Calculated properties

crystal	system	theory	remark	result
bilayer of α-In2Se3-type Ga2Se3 (fourfold side down) midway between AbBcA BaAcB and AbBcA CbBaC stacking	bottom-up stacking notation, uppercase anions	HSE06-D3(BJ) on r2SCAN+rVV10 geometries	not checked against measurements; sensitive to the layer spacing, which this method didn't relax	energy relative to AbBcA BaAcB stacking 22.33 meV per unit cell
bilayer of α-In2Se3-type Ga2S3 (fourfold side down) midway between AbBcA BaAcB and AbBcA CbBaC stacking	bottom-up stacking notation, uppercase anions	r2SCAN+rVV10	not checked against measurements	energy relative to AbBcA BaAcB stacking 15.56 meV per unit cell; interlayer spacing between the facing atomic planes 3.286 Å; electrostatic potential step (vacuum above minus below) -3153.0 mV
bilayer of α-In2Se3-type In2S3 (fourfold side down) in AbBcA AcCbA stacking	bottom-up stacking notation, uppercase anions	rev-vdW-DF2	not checked against measurements; rough, as the gap is nearly or fully closed; a layer's own planes slip at some shifts, so it may keep its form only by symmetry; sensitive to the choice of valence shells	energy relative to AbBcA BaAcB stacking 93.05 meV per unit cell; interlayer spacing between the facing atomic planes 3.692 Å